First-principles data

Task: estimate the r²SCAN+D3(BJ) result for In7RuSb8 (space group Fmm2) (two solute atoms near each other) (remark: doubtful).
Answer: interaction energy of the pair (negative for attraction) -0.426 eV

Task: estimate the r2SCAN result for Rb3KSn2I12 (space group P1).
Answer: energy of formation -1.17 eV per atom

Task: estimate the PBEsol result for a Sc-for-Ta substitution (Sc(Ta)) in Ti2TaRu4Al (space group R3m) (substituted fraction x = 1/4).
Answer: density of states within about 0.4 eV of the Fermi level 0.376 states/eV per atom

Task: estimate the r2SCAN result for the (100) surface of BeAg2SnTe4 (space group I-42m) (15.1 Å thick film).
Answer: electron affinity 4.52 eV

Q: What does PET-OMat-S (machine-learned potential) give for a Sn-for-Ge substitution (Sn(Ge)) in BaMg2AgGe (space group I4mm) (substituted fraction x = 1/5)?
A: The substitution energy is 0.04 eV.

Q: What does MACE-MPA-0 (machine-learned potential) give for a neutral Te vacancy (site 4 of 4) in W2TiMoTe8 (space group P-6m2) (36-atom cell, from the pure elements) (remark: doubtful: it includes the strain energy of another functional's geometry)?
A: The defect formation energy is 0.75 eV.

Q: What does HISS give for Sc2HfNiCu2Al3 (space group Amm2)?
A: The density of states within about 0.2 eV of the Fermi level is 0.330 states/eV per atom.

Task: estimate the rVV10 result for a Cl-for-S substitution (Cl(S)) (site 3 of 3) in WMoS3Se (space group Pmc2_1) (substituted fraction x = 1/12).
Answer: substitution energy 1.09 eV

Q: What does PBEsol give for a neutral S vacancy (V(S)) (site 3 of 4) in Cd7S4Se3 (space group R3m) (periodic cell with 42 atoms)?
A: The mean outward shift of the defect site's first shell of neighbours is -0.259 Å and the largest shift of a host atom is 0.709 Å.

Q: What does PBEsol give for a Sb-for-Bi substitution (Sb(Bi)) (8-fold site) in CaCuBi2 (space group P4/nmm) (substituted fraction x = 1/16) (remark: doubtful)?
A: The density of states within about 0.4 eV of the Fermi level is 0.447 states/eV per atom.

Q: What does vdW-DF3-opt2 give for the (110) surface of Ti3Ni5 (space group P4/mmm) (10.8 Å thick film)?
A: The work function is 4.52 eV.

Q: What does r2SCAN give for Ni2SiGe (space group P2_1)?
A: The density is 7.572 g/cm³, the mean distance to the nearest neighbour is 2.355 Å, the mean distance from Si to its 7 nearest neighbours is 2.433 Å and the mean distance from Ge to its 7 nearest neighbours is 2.472 Å.

Q: What does r2SCAN give for AlBiV2O8 (space group P-1) (remark: doubtful)?
A: The mean electron mass is 2.36 electron masses.

Q: What does HSE06 give for a Fe-for-Hg substitution (Fe(Hg)) in montroydite (HgO) (substituted fraction x = 1/16) (remark: doubtful: it includes the strain energy of another functional's geometry)?
A: The substitution energy is -1.54 eV.

Q: What does PBEsol give for a (001) slab of RbAgS3 (thickness ≈ 10 Å, indices referred to the ordered cell, O substituted for the outermost S)?
A: The mean distance to the nearest neighbour is 2.178 Å, the height between the outermost atoms is 8.484 Å and the distance from a replaced site to the nearest atom of the rest of the film is 1.622 Å.

Q: What does r2SCAN give for a Cd-for-Ag substitution (Cd(Ag)) (site 1 of 2) in Ag3Sn (space group I4/mmm) (substituted fraction x = 1/24)?
A: The density of states within about 0.4 eV of the Fermi level is 0.288 states/eV per atom.

Q: What does HISS give for a H-for-O substitution (H(O)) (site 2 of 3) in orthorhombic Ba2SiO4 (space group Pnma) (substituted fraction x = 1/16)?
A: The calculated widest gap near the Fermi level is 5.225 eV, the calculated gap between filled and empty levels is 0.427 eV, the net spin moment of the cell is 1 μB and the largest spin moment on one atom is 0.059 μB.

Task: estimate the MS-B86bl result for Lu substituting for La (site 1 of 3) in La5Ru2Ga (space group Fmmm) (1 in 20).
Answer: density of states within about 0.4 eV of the Fermi level 0.860 states/eV per atom

Task: estimate the BEEF-vdW result for the (100) surface of Mg5Zn4 (space group I4/mmm) (17.5 Å thick film).
Answer: density of states within about 0.2 eV of the Fermi level 0.399 states/eV per atom

Q: What does HISS give for neutral antisite Ga on the Zn sublattice (Ga(Zn)) (site 3 of 4) in Zn7Ga3 (space group P-1) (periodic cell with 30 atoms)?
A: The density of states within about 0.4 eV of the Fermi level is 0.213 states/eV per atom.

Task: estimate the HSEsol result for the (110) surface of SrCuGe (space group I41md) (4.6 Å film) (remark: doubtful: it includes the strain energy of another functional's geometry).
Answer: surface energy 0.85 J/m²

Q: What does PBEsol give for Ce substituting for La in LaVO4 (space group P21/c) (1 in 4)?
A: The lattice constant a is 6.646 Å, the lattice constant b is 7.225 Å, the lattice constant c is 8.299 Å, the mean distance from the doped site to its 9 nearest neighbours is 2.547 Å and the change in volume per atom is -0.805 %.

Q: What does r2SCAN give for Ta2Rh (space group I4/mcm)?
A: The density of states within about 0.2 eV of the Fermi level is 0.719 states/eV per atom.

Task: estimate the HSE06 result for AgSbS2 (space group P2/c).
Answer: lattice constant a 5.644 Å, lattice constant b 5.788 Å, lattice constant c 12.19 Å, density 5.437 g/cm³, mean distance to the nearest neighbour 2.499 Å and β of the conventional cell 115.7 °
Experiment gives AgSbS2 (phase not stated) a density of 5.2 g/cm³.